compound	symmetry	system	functional	hole deformation potential Ξ_h [eV]	electronic relative permittivity ε_el provided to AMSET
rock-salt AgCl	Fm-3m	temperature: 300, carriers: holes, doping: 19	DFT-r2SCAN	3.7	4.6